First-principles data

When Si4C3Ge [I-42m] (-0.8% strain applied along the [001] axis) is calculated with r2SCAN meta-GGA, the a is 4.674 Å, the lattice parameter c is 9.152 Å, the mass per unit volume is 3.671 g/cc, the mean nearest-neighbour (NN) spacing is 1.964 Å, the shortest Ge nearest-neighbour distance is 2.237 Å and the longest Ge–neighbour distance in the first coordination sphere is 2.237 Å.

When PtAs2 (platinum diarsenide) [Pa-3] is calculated with r2SCAN meta-GGA, the a is 6.009 Å, the mass per unit volume is 10.56 g/cc, the mean nearest-neighbour (NN) spacing is 2.447 Å and the average distance from Pt to its 6 nearest neighbors is 2.509 Å. In the lab, it shows a = 5.967 Å (pyrite type, X-ray diffraction) and a density of 10.5 g/cm³ (sperrylite).

When La2NiZnC (lanthanum nickel zinc carbide) [P4/mmm] is calculated with r2SCAN meta-GGA, the a is 5.395 Å, the lattice parameter c is 3.630 Å, the mass per unit volume is 6.506 g/cc and the mean nearest-neighbour (NN) spacing is 2.455 Å.

We ran r2SCAN meta-GGA on CaO2 (calcium peroxide) [Immm] ((100) in-plane biaxial strain of -2.25%) and found that its a is 4.089 Å, its unit-cell edge length b is 4.091 Å, its lattice parameter c is 4.478 Å, its mass per unit volume is 3.195 g/cc, its mean nearest-neighbour (NN) spacing is 1.790 Å and its shortest O nearest-neighbour distance is 1.504 Å. In the lab, unstrained CaO2 (I4/mmm) shows a density of 3.23 g/cm³.

When ordered Ga0.5Al0.5As0.5Sb0.5 [Pmm2] is calculated with r2SCAN meta-GGA, the a is 4.183 Å, the unit-cell edge length b is 4.185 Å, the lattice parameter c is 5.920 Å, the mass per unit volume is 4.702 g/cc and the mean nearest-neighbour (NN) spacing is 2.529 Å.

When SrPbHgO2ICl [Cm] is calculated with HSE06 hybrid DFT (remark: doubtful: two programs disagree under PBEsol), the a is 11.96 Å and the ⟨dNN⟩ (Hg site, 2-fold coordination) is 2.011 Å.

We ran r2SCAN meta-GGA on Sc2Te [I4/mmm] and found that its a is 4.110 Å, its lattice parameter c is 16.09 Å, its mass per unit volume is 5.316 g/cc and its mean nearest-neighbour (NN) spacing is 2.926 Å.

When intermetallic MgYAu2Cd2 [P-3m1] is calculated with r2SCAN meta-GGA, the a is 4.726 Å, the lattice parameter c is 6.564 Å, the mass per unit volume is 9.575 g/cc, the mean nearest-neighbour (NN) spacing is 2.867 Å, the shortest Cd nearest-neighbour distance is 2.740 Å and the longest Cd–neighbour distance in the first coordination sphere is 3.524 Å.

When ilmenite-type zinc metatitanate [R-3] (+1.5% strain applied along the [0001] axis) is calculated with r2SCAN meta-GGA, the a is 5.055 Å, the lattice parameter c is 14.08 Å, the mass per unit volume is 5.156 g/cc, the mean nearest-neighbour (NN) spacing is 1.901 Å, the shortest Ti nearest-neighbour distance is 1.869 Å and the longest Ti–neighbour distance in the first coordination sphere is 2.093 Å. As measured, unstrained ZnTiO3 (R-3) has a density of 5.12 g/cm³ (298 K). As measured, unstrained ZnTiO3 (ilmenite, R-3) has a = 5.079, c = 13.927 Å.

We ran r2SCAN meta-GGA on intermetallic RhCu2In [Cmmm] and found that its a is 5.365 Å, its unit-cell edge length b is 5.367 Å, its lattice parameter c is 3.940 Å, its mass per unit volume is 10.10 g/cc, its mean nearest-neighbour (NN) spacing is 2.683 Å and its average distance from In to its 12 nearest neighbors is 2.718 Å.

When Ca2CdI6 (calcium cadmium iodide) [C2/m] is calculated with r2SCAN+D3(BJ), the a is 15.95 Å, the unit-cell edge length b is 4.391 Å, the lattice parameter c is 10.36 Å, the mass per unit volume is 4.501 g/cc, the mean nearest-neighbour (NN) spacing is 3.065 Å and the ∠(a, c) of the conventional cell is 104.1 degrees.

We ran r2SCAN meta-GGA on AlB2N3 [P3m1] (+1% uniaxial strain along [11-20]) and found that its a is 2.753 Å, its lattice parameter c is 6.757 Å, its mass per unit volume is 3.371 g/cc, its mean nearest-neighbour (NN) spacing is 1.591 Å, its shortest N nearest-neighbour distance is 1.522 Å and its mean strain normal to the load axis is -0.187 %.

When intermetallic Mn3Ga2Al [Cmmm] is calculated with r2SCAN meta-GGA, the a is 3.797 Å, the unit-cell edge length b is 11.41 Å, the lattice parameter c is 3.727 Å, the mass per unit volume is 6.814 g/cc, the mean nearest-neighbour (NN) spacing is 2.656 Å and the shortest Ga nearest-neighbour distance is 2.651 Å.

We ran r2SCAN meta-GGA on Ga3Al3P2Sb4 [P3m1] (-0.75% strain applied along the [11-20] axis) and found that its a is 4.180 Å, its lattice parameter c is 20.74 Å, its mass per unit volume is 4.464 g/cc, its mean nearest-neighbour (NN) spacing is 2.510 Å, its shortest Al nearest-neighbour distance is 2.384 Å and its longest Al–neighbour distance in the first coordination sphere is 2.675 Å.

When GaPSe4 [P-42c] is calculated with HSE06+D3, the a is 6.088 Å, the lattice parameter c is 9.289 Å, the mass per unit volume is 4.019 g/cc and the mean nearest-neighbour (NN) spacing is 2.251 Å.

When BaCu4As2 (barium copper arsenide) [Cmmm] is calculated with r2SCAN meta-GGA, the a is 4.086 Å, the unit-cell edge length b is 15.34 Å, the lattice parameter c is 4.124 Å, the mass per unit volume is 6.957 g/cc, the mean nearest-neighbour (NN) spacing is 2.546 Å and the shortest Cu nearest-neighbour distance is 2.390 Å.